According to DFT-r2SCAN, the nitrogen-silicon pair (N<sub>O</sub>–Si<sub>In</sub>) in bixbyite indium(III) oxide in Ia-3, No. 206 (charge +4, C1 symmetry, local vibrational mode: the 5th highest of 6 found about its light atoms) (remark: its lab check passed, but had no case like this; the defect has a further local mode, which wasn't calculated) has a harmonic wavenumber of 738 cm-1, a harmonic wavenumber (³⁰Si in place of ²⁸Si at the defect's Si) of 737 cm-1, a harmonic wavenumber (¹⁵N in place of ¹⁴N at the defect's N) of 726 cm-1 and a harmonic wavenumber (¹⁸O in place of ¹⁶O at an O 1.44 Å from the defect's N) of 724 cm-1.

At the PBEsol ΔSCF on r²SCAN geometries level, the boron-silicon pair (B<sub>C</sub>–Si<sub>C</sub>) in 4H-silicon carbide (4H polytype, charge -1, on the C site with 4 Si at 1.89 Å, atom: C with 4 Si at 1.85 to 1.89 Å, 3.1 Å from the defect) (remark: such values missed their lab check) shows a core-level C 1s binding-energy shift (relative to the same site in the perfect crystal) of -0.54 eV and a core-level C 1s binding-energy shift (relative to the mean over C's sites in the perfect crystal) of -0.51 eV.

At the rev-vdW-DF2 level, bond scission in adsorbed SiHCl<sub>3</sub> yielding SiHCl<sub>2</sub>* + Cl* on the Ni/Si termination of NiSi(010) (Miller indices for b < a < c) (remark: not checked against measurements) shows a reaction energy (each species adsorbed separately) of -0.59 eV.

At the r²SCAN-D4/SMD//B3LYP-D4 level, the aqueous cleavage of the Si-N bond of Si(CH3)(OH)2-NHSiH3 (a cluster model of SiCN) by H2PO4⁻ (3 further explicit waters, etchant at 1 mol/L, associative path) (remark: this method missed its lab check) shows a Gibbs energy of the reactant complex relative to the separated reactants (25 °C) of 2.8 kJ/mol, a Gibbs energy of the first transition state relative to the separated reactants (Si-O forms, 25 °C) of 56.5 kJ/mol, a Gibbs energy of the intermediate relative to the separated reactants (adduct, 25 °C) of 14.8 kJ/mol, a Gibbs energy of the second transition state relative to the separated reactants (Si-N breaks, 25 °C) of 18.7 kJ/mol and a Gibbs energy of the product complex relative to the separated reactants (25 °C) of -23.7 kJ/mol.

According to PBE0-D3(BJ)/SMD//B3LYP-D4, In-P bond breaking by acid hydrolysis (H<sub>3</sub>O⁺, aqueous) in the In(OH)<sub>2</sub>(H<sub>2</sub>O)-PH<sub>2</sub> cluster model of InP (2 further explicit waters, etchant at 1 mol/L, hydrolysis) (remark: this method missed its lab check; the change with temperature is unreliable; the metal has fewer neighbors than in many solids, so may react far more easily than its film; the metal may hold too few waters; ωB97M-V's barriers on metals are below measured ones) has a log10 of the Eyring rate per bond in s⁻¹ (80 °C, 1 mol/L of etchant) of 2.1 and a log10 of the Eyring rate per bond in s⁻¹ (160 °C, 1 mol/L of etchant) of 3.9.

According to transition-state theory on r²SCAN+rVV10, a single Cu adatom on Al(111) with Si in a quarter of its top layer (remark: not checked against measurements; the adatom is metastable, as it's lower once it enters or rearranges the surface; it's partly embedded in the top layer; the added element's arrangement is assumed; the prefactor is assumed, and may be tenfold off; only a scale, as the barrier is under 3 kT) has a rate per path of exchange with a surface atom (400 °C) of 3.1e+11 s⁻¹.

At the r²SCAN on r²SCAN+rVV10 geometries level, an F atom (bonded to Si of the surface) of adsorbed atomic F on amorphous SiO<sub>2</sub> with 4.1 OH groups/nm² (coverage 0.69 per nm²) (remark: one small patch, and a learned potential made the glass; the surface is metastable, as it has a lower form; a bond of the surface opens) shows a Bader charge of F (ground state) of -0.85 e, a Bader charge of F (with the core hole, counting its charge) of -0.01 e and an adsorbate's gain of Bader electrons with the core hole (which overstates the charge transfer) of 0.16.

According to optB88-vdW//rev-vdW-DF2, (CH<sub>3</sub>)<sub>3</sub>CNH<sub>2</sub>* → CH<sub>3</sub>C(CH<sub>2</sub>)(CH<sub>3</sub>)NH<sub>2</sub>* + H* on Co(0001) (remark: not checked against measurements) has a reaction energy (each species adsorbed separately) of 0.23 eV.

According to DD-RSH-CAM, an interstitial iron atom in 2H-molybdenum ditelluride (remark: a lower state may be missing; less sure for a partly filled d or f shell; this method missed its lab check) has a transition level above valence band (+2/0) of 0.79 eV, a transition level below conduction band (+2/0) of 0.35 eV, a transition level above valence band (0/-1) of 0.83 eV and a transition level below conduction band (0/-1) of 0.31 eV.

At the HISS level, oxygen vacancy with incorporated fluorine near the interface between amorphous HfO<sub>2</sub> and the amorphous Al<sub>2</sub>O<sub>3</sub> beneath it (0.9 Å into the amorphous HfO2 from interface 1) (remark: one site in one model; shallow levels aren't counted) shows a stable charge across the gap of amorphous HfO2 of 1 e.

At the PBEsol on r²SCAN+rVV10 geometries level, an unsupported 6-cation-layer (100) slab cleaved from ferroelectric o-Hf<sub>0.5</sub>Zr<sub>0.5</sub>O<sub>2</sub> (Pca21) (polar axis c, Hf and Zr in alternate planes, 1×2 cell, bare, doped with 1 Mg for Hf and 1 O vacancy per 51 Å² cell, dopants in the middle layers) (remark: not checked against measurements; the doped film is only metastable; includes a rearrangement of a face; its sign can depend on which middle layer the dopants took) shows a change on doping in the vacuum-level step (face with the higher vacuum level before doping minus face with the lower vacuum level before doping) of -0.23 eV.

According to r²SCAN ΔSCF on r²SCAN+rVV10 geometries, a surface Ti atom (bonded to 9 Ti, and to C and O of the adsorbate; level with the adsorbate-free surface's top heavy atom; one of 3 alike) beside the adsorbed product of the step CoCp(CO)2 → Co(C5H5)(CO)* + CO* on bare Ti(0001) (coverage 0.84 per nm²) (remark: its lab check passed, but had no case like this; the product may have lower forms) has a core-level Ti 2p3/2 binding energy (from the Fermi level, calibrated to one measured line) of 453.77 eV, a core-level Ti 2p3/2 binding-energy shift (relative to the substrate's own line) of 0.04 eV, an initial-state part of the Ti 2p3/2 shift (relative to the substrate's own line) of 0.12 eV and a final-state (screening) part of the Ti 2p3/2 shift (relative to the substrate's own line) of -0.08 eV.